Simulation summary

half-Heusler LiZnAs in F4̄3m, No. 216, (1 1 0) surface, 8.3 Å film by PBEsol => ionization energy 3.98 eV
Al₂Ti₂GeO₉ in C2/m, No. 12 by SevenNet-l3i5 (machine-learned potential) => bulk modulus B_0 119 GPa
Ni3CuS8 in R-3, neutral S vacancy (next to 3 Ni and 1 S), 24-atom cell, from the pure elements by mBEEF (remark: doubtful: it includes the strain energy of another functional's geometry) => E_form 0.33 eV
NiVO₄ in C2/c, No. 15, (1 1 0) surface, 9.0 Å film by r2SCAN => largest atomic spin magnetic moment 1.681 μB
Ru₅Ni₆Co in Immm, No. 71 by PBEsol => theoretical VBM–CBM gap 0.00 eV
ScAgF₄ in P2₁/c, No. 14, (1 1 0) surface, 9.7 Å film by r2SCAN => CBM depth below vacuum 4.05 eV
Zr₅Ti₂N₇ in I4/mmm, No. 139 by PBEsol => bulk modulus B_0 270 GPa
zeta-Ti₄N₃ by r2SCAN => density of states within about 0.2 eV of the Fermi energy 0.505 states/eV per atom
WCo₃, (100)-oriented film, about 8 Å thick ({0001} on the underlying hexagonal axes) by PBEsol => density of states within about 0.2 eV of the Fermi energy 1.058 states/eV per atom, degree of spin polarisation around E_F -44.59 %, largest atomic spin magnetic moment 0.925 μB
W₃Mo₂Ge₂Si₈ in C2/m, No. 12, (1 1 0) surface, 7.8 Å film by r2SCAN => workfunction 4.52 eV
AgAl₃P₂Te₂ in P4̄m2, No. 115 by HISS => theoretical VBM–CBM gap 1.49 eV
Lu₂GeTe in I4̄2d, No. 122 by PBEsol => atomic volume 34.5 Å³/atom
Co₃Pd in P6₃/mmc, No. 194, (0001) surface, 8.2 Å film by MACE-MPA-0 (machine-learned potential) => specific surface energy 1.83 J/m^2
NbS in P-3m1, Ti substituting for Nb, 1 in 18 by LDA (remark: doubtful: it includes the strain energy of another functional's geometry) => ΔE_sub -1.05 eV
Y₃GeC in Cmcm, No. 63, (1 0 0) surface, 7.4 Å film by HSE06 => theoretical VBM–CBM gap 0.00 eV
Ta₂TiC₃ in P3̄m1, No. 164, neutral v_{Ta} center (site 2 of 2), 48-atom cell by HSE06 => density of states within about 0.4 eV of the Fermi energy 0.202 states/eV per atom